DFT results

At the TASK level, N on O's site with added F near the interface of amorphous SiO2 on amorphous InGaZnO4 (model 2) (1.5 Å into the amorphous InGaZnO4 from interface 1) (remark: one site in one model; the glass itself may hold the carrier; the defect moves or rebonds away from this site; includes a wider rearrangement of the stack; an unsure charge correction; its depth differs with its charge; the same calculation in HSE06 missed its lab check) shows a transition level above valence band of amorphous InGaZnO4 (+4/+3) of 0.92 eV and a transition level above valence band of amorphous InGaZnO4 (+3/0) of 0.97 eV.
At the DFT-HSE06 level, substitutional Sn on an Ga site with added H near the amorphous Al2O3/amorphous InGaZnO4 interface (distance from interface 2 into the amorphous InGaZnO4: 2.5 Å) (remark: one site in one model; one charge is only metastable; the glass itself may hold the carrier; includes a wider rearrangement of the stack; this method missed its lab check) shows a transition level above valence band of amorphous InGaZnO4 (+2/0) of 2.82 eV.